Computed values

## Pm-3m LaB6(111) on R-3 CaPdF6(01-12)
r2SCAN+rVV10 results
minimum atom–atom distance between film and substrate: 1.43 Å
dipole-induced potential shift at the interface: -2.95 eV